Simulation summary

otherwise clean Si(001)-2×1 in which one P atom sits in the nearest like top site that has no bond to the site, reaction SiH2* → SiH* + H* (decomposition of an adsorbed fragment; the group's H moves to a surface Si atom that is bonded to its site) bridging neighbouring atoms of two dimers in one row (Si and Si), A = 2.36 nm² per surface cell; r²SCAN+rVV10; TS distance between the H and Si atoms that become bonded 1.70 Å; transition-state interatomic distance of the Si–H bond broken in the reaction 1.87 Å; lower bound on the magnitude of the imaginary frequency at the transition state 804 cm-1
Ag at the Σ5 (001) twist grain boundary in fcc Rh, substitutional at the most open Rh site, one solute per 0.72 nm²; DFT-r2SCAN (remark: this method missed its lab check); segregation energy ΔE_seg from a bulk Rh substitutional site (negative if bound) -0.71 eV
the gas-phase dissociative electron attachment e⁻ + SiF(NH2) → Si(NH2)⁻ + F; CCSD(T)//ωB97X-D3(BJ) (remark: not checked against measurements; a ground state's spin is unsure); reaction threshold energy from thermochemistry at 0 K 6.30 eV
sinoite (Si2ON2), O-site H; DFT-HSE06 (remark: the carriers may be the host's own; a charge may not be stable; a further charge may be stable; this method missed its lab check); lowest thermodynamically stable charge state -1 e
star-C4 adsorbed on Ru/Si-terminated CsCl-type RuSi(110), star-C4: three bare carbon atoms around a fourth; rev-vdW-DF2; nearest-neighbour C_ads–Si_surf distance 1.86 Å; nearest-neighbour C_ads–Ru_surf distance 2.02 Å; d_max(C-C) within the adsorbate 1.50 Å
O-vacancy defect near the interface of an amorphous Al2O3 film on amorphous InGa3Zn2O8, 1.7 Å into the amorphous InGa3Zn2O8 from interface 2, total charge +2, reaction: H in the O vacancy + H on a nearby anion → the vacancy + H2; DFT-HSE06 (remark: one path at one site in one model; an end point may not be fully relaxed; may include a change elsewhere in the stack; not checked against measurements); activation energy of the reverse reaction 0.80 eV
Si adatom on the mixed Pd/Si-terminated Pd2Si(0001) surface (Fe2P structure), lowest-energy termination, no surface reconstruction; DFT-PBEsol (remark: not checked against measurements; the crystal distorts easily, so it may depend on the cell); effective formation energy, measured from the perfectly stoichiometric bulk crystal at 300 °C 0.78 eV
reaction Ni(tmeda)Cl2* + SiI3* → Ni(tmeda)Cl* + SiClI3* on Ni/Si-terminated NiSi(111), tmeda: tetramethylethylenediamine; optB88-vdW//rev-vdW-DF2 (remark: the same calculation in rev-vdW-DF2 missed its lab check; the path may rise further; only an estimate, as no saddle converged); ΔE‡ from the separately adsorbed reactants 0.55 eV
Cu monomer on Co(0001) with a quarter of the first-layer atoms replaced by Al; transition-state theory on r²SCAN+rVV10 with RPBE's prefactor (remark: not checked against measurements; the added element's arrangement is assumed); jump rate per path along the easiest diffusion direction at 25 °C 150000 s⁻¹; jump rate per path along the easiest diffusion direction at 100 °C 4e+06 s⁻¹; jump rate per path along the easiest diffusion direction at 250 °C 1.6e+08 s⁻¹; jump rate per path along the easiest diffusion direction at 400 °C 1.3e+09 s⁻¹
amorphous In-Zn oxide (In:Zn = 1:1), O atom (bonded to 2 In and 2 Zn; 3.62 Å from the defect) at an O vacancy holding two H (charge +2; as one H on metal and a hydroxyl; the missing O was bonded to 4 In; nearest metals In at 1.9 Å, In at 2.2 Å, In at 2.3 Å, In at 2.3 Å and Zn at 3.5 Å); LAK on r²SCAN geometries (remark: such values missed their lab check; a learned potential made the glass); C_Q(¹⁷O) -4.25 MHz
wurtzite Al0.67Sc0.33N with Si on 4.17% of the cation sites and C on 4.17% of the anion sites, stress-free, one quasi-random Al30Sc16Si2C2N46 cell; DFT-HSE06; low-frequency dielectric constant for E ⊥ c, clamped cell 9.48; ε_33^S (static) 13.57
nitrogen substituting for oxygen in amorphous indium gallium oxide with In:Ga = 1:5, charge +1, as N bonded to an O, with O bonded to Ga at 2.00 Å, In at 2.31 Å, and N bonded to Ga at 1.98 Å, Ga at 1.99 Å, Ga at 2.06 Å; DFT-r2SCAN (remark: a learned potential made the glass); O-N bond length 1.526 Å; highest harmonic vibrational frequency of the defect atoms (host fixed) 779 cm-1; QTAIM charge of that O atom -0.90 e; QTAIM charge of that N atom -0.91 e
hydroxylated monoclinic ZrO2(-111), with 4.5 bridging OH per nm², reaction O-H* + HfCl4 → O-HfCl3* + HCl at a full inhibitor layer of bis(dimethylamino)dimethylsilane (bound by SiMe2(NMe2)2 + H* → SiC4H12N* + C2H7N; 2.3 per nm²), less one molecule per cell,, 1.33 nm² cell; r²SCAN+rVV10; Bader atomic charge of the O atom taking part in the reaction, at the transition state -1.25 e; Bader atomic charge of the H atom taking part in the reaction, at the transition state 0.46 e; Bader atomic charge of the Hf atom taking part in the reaction, at the transition state 2.52 e; Bader atomic charge of the Cl atom taking part in the reaction, at the transition state -0.54 e
wurtzite-type GaN with zinc substituted on 12.5% and hafnium on 12.5% of the cation sites, no applied stress, one SQS realization with cell contents Ga36Zn6Hf6N48, uniformly poled (one domain); r²SCAN+rVV10 (remark: not checked against measurements); C11 313 GPa; C12 139 GPa; C13 115 GPa; C33 292 GPa; C44 82 GPa
yttrium–lanthanum neutral-atom pair in isolation, lowest-energy spin-unrestricted solution found; scalar-relativistic MP2 (remark: unlike r2SCAN's); number of excess majority-spin electrons at a distance of 0.9 Å 0.00; number of excess majority-spin electrons at a distance of 1 Å 0.00
CHC adlayer on Si-terminated NiSi2(111), in-plane cell area 1.15 nm²; rev-vdW-DF2 (remark: not checked against measurements; the surface itself rearranges; at best metastable in rev-vdW-DF2; may be far too high, as forms that rebuild the surface were set aside); mean energy of formation per adsorbate from CH4(g) and H2(g) at 13.9 per nm² 3.97 eV
rutile TiO2 with 1 Er for Ti and 1 Ta for Ti in 8 formula units, lowest arrangement found, stress-free, space group Cm, the ideal rutile cell's axes a ≤ b; DFT (LDA) (remark: the same calculation in r2SCAN+rVV10 missed its lab check; the cell is polar, so this may be a frozen ferroelectric's response; undoped rutile TiO2 comes out much too soft); soft-mode frequency along the a axis 45 cm-1; frequency of the b-polarised soft phonon 45 cm-1; c-axis soft-mode frequency 90 cm-1; proportion of the ionic dielectric response along a arising from the soft phonon 0.16; soft-mode fraction of the ionic dielectric constant along b 0.16; soft-mode fraction of the ionic dielectric constant along c 0.38
clean (0001) surface of ruthenium, tricarbonyl(trimethylenemethane)ruthenium adsorbed on a full inhibitor layer of benzenethiol (bound by PhSH → C6H5* + S* + ½ H2; 1.9 per nm²), less one molecule per cell,, A = 1.57 nm² per cell; r²SCAN+rVV10; closest approach of the molecule's C to any surface Ru atom 2.03 Å; height of the precursor Ru atom above the topmost heavy atom of the undisturbed layer 0.0 Å; Bader charge of the adsorbate -1.51 e
amorphous-phase InGaZnO4, O atom (bonded to 1 In, 2 Ga and 1 Zn; 3.83 Å from the defect) at an O vacancy holding one H (charge -1; as H on metal; the missing O was bonded to 1 In, 1 Ga and 1 Zn; nearest metals In at 1.8 Å, Zn at 1.9 Å, Ga at 2.1 Å, In at 2.7 Å and In at 3.5 Å); DFT-r2SCAN (remark: such values missed their lab check; a learned potential made the glass; it may ionize in a larger cell; metals trap two of the electrons, and in HSE06 such forms are almost never as stable as charge +1); C_Q(¹⁷O) -3.05 MHz; asymmetry parameter of the nuclear quadrupole interaction 0.70
amorphous Ga-Zn oxide (Ga:Zn = 1:1), O atom (bonded to 1 Ga and 2 Zn; 3.42 Å from the defect) at an O vacancy (charge 0; the missing O was bonded to 1 Ga and 3 Zn; nearest metals Ga at 1.6 Å, Zn at 1.8 Å, Zn at 2.5 Å, Zn at 2.7 Å and Ga at 3.6 Å); HSE06 on r²SCAN geometries (remark: such values missed their lab check; a learned potential made the glass; the sign means little, as η is near 1); C_Q(¹⁷O) -3.65 MHz
beta-Si3N4 [P63/m, no. 176], Si-site B complexed with a N vacancy, defect charge +2, Cs point symmetry; DFT-r2SCAN; mean separation of the defect's boron atom from 3 neighbouring nitrogen atoms 1.489 Å; total magnetic moment (spin contribution) 0 μ_B
MoO2Cl2(a) → MoO2Cl(a) + Cl(a) on Si-terminated t-MoSi2(112) predosed to a coverage of 12.1 O atoms/nm², in-plane cell area 1.24 nm²; rev-vdW-DF2 (remark: this method missed its lab check on clean surfaces' barriers; the surface itself rearranges; an adsorbed state may be short-lived; it may split as it lands; the layer has a lower arrangement that the search missed; the saddle has no imaginary mode on a rigid slab; the layer rearranges into a higher form than its reference, and a lower one may exist; may include a further rebuilding of the surface; DFT didn't follow the whole path); transition-state energy relative to the adsorbed reactant 2.52 eV
bare Mo(110), O atom (bonded to H, and to 3 Mo of the surface) of intact adsorbed OH, coverage 0.89 per nm²; PBEsol ΔSCF on r²SCAN+rVV10 geometries (remark: not checked against measurements); O 1s BE shift from O with 2 bonded H neighbors in H2O vapor (WF of the adsorbate-free surface added) -2.65 eV
the gas-phase dissociative ionization e⁻ + PtBr2 → PtBr + Br⁺ + 2 e⁻; CCSD(T)//ωB97X-D3(BJ) (remark: not checked against measurements); reaction threshold energy from thermochemistry at 0 K 14.76 eV
Ti3Al [P63/mmc, no. 194], randomly placed Al atoms on Ti sites, concentration 8% on the titanium sublattice, 6.2 per 100 sites overall; DFT-PBEsol; ρ_calc 4.26 g/cm3; volume change relative to the perfect crystal with the same number of lattice sites (uncertainty at least 0.5 percentage points) -0.3 %
SiI3OC(CH3)(CHC(CH3)(O))* → SiI2OC(CH3)(CHC(CH3)(O))* + I* on Co/Si-terminated CoSi(100); harmonic transition-state theory on r²SCAN+rVV10//rev-vdW-DF2 (remark: the same calculation in rev-vdW-DF2 missed its lab check on barriers; a lower, chelated state may have been missed; the slab's lower magnetic state isn't used); log10 of the forward rate coefficient in s⁻¹ at 200 °C 9.4; log10 of the forward rate coefficient in s⁻¹ at 300 °C 10.1; log10 of the forward rate coefficient in s⁻¹ at 400 °C 10.6
selenium–krypton neutral-atom pair in isolation, lowest electronic state found, head-on collision, vs. center-of-mass energy; scalar-relativistic ωB97M-V (remark: not checked against measurements); minimum internuclear distance at a collision energy of 1000 eV 0.617 Å; minimum internuclear distance at a collision energy of 3000 eV 0.4311 Å
acid dissociation [VF(H2O)5]²⁺ ⇌ [VF(OH)(H2O)4]⁺ + H⁺ in water; ωB97M-V/SMD//B3LYP-D4 with no outer waters and a literature proton hydration energy (remark: this method missed its lab check; the method's mean absolute error on like measurements is 4.1 log units); acid dissociation constant (pKa) at 25 °C -2.7; standard-state reaction Gibbs free energy (25 °C) -15.4 kJ/mol
hydroxylated monoclinic HfO2(-111) surface bearing 2.3 terminal OH/nm² and 2.3 bridging OH/nm², after 4.6 OH/nm² were substituted by Cl, reaction OH(surface) + HCl(g) → Cl(surface) + H2O(g), surface area of 1.31 nm² per cell; rev-vdW-DF2//r²SCAN+rVV10 (remark: not checked against measurements); avg. reaction energy, zero to current coverage -0.24 eV; mean energy of reaction for raising the coverage from 3.1 per nm² to this value -0.02 eV
methyl-terminated amorphous SiO2 with residual OH (2.8 Si-CH3 and 1.4 OH per nm²), a model of SiOCH, inhibitor layer of phenol (bound by phenol → C6H5O* + H*, opening a bond of the surface), in-plane cell area 1.45 nm², areal density of 0.7 molecules/nm²; r²SCAN+rVV10 (remark: one patch of a glass that a learned potential made; the slab may have a lower form; this layer may not form); vdW surface coverage fraction 0.18; diameter of the largest gap in the layer 9.3 Å; mean vertical distance from the surface to the molecules' topmost atoms 3.1 Å
bilayer of a-HfO2 on top of a-In3GaZn2O8, Zn atom (bonded to 3 O at 1.84 to 2.07 Å and 1 N at 1.92 Å; bonded to the added N; 1.9 Å into the amorphous In3GaZn2O8 from the interface) at N on O's site with added H (charge +3; spin moment 1 μB; 1.8 Å into the amorphous In3GaZn2O8 from the interface) in a stack; r²SCAN ΔSCF on HSE06 geometries (remark: atoms' shifts narrowly missed their lab check; one small model of the interface; the mean of any spin-split line; includes a wider rearrangement of the stack; atoms move off their sites; a lower structure may be missing); Zn 2p BE shift (reference: mean peak position inside the amorphous In3GaZn2O8, defect absent) 0.23 eV
the gas-phase dissociation SeOF4 → SeOF3 + F; CCSD(T)//ωB97X-D3(BJ) (remark: not checked against measurements); BDE(0 K) 3.28 eV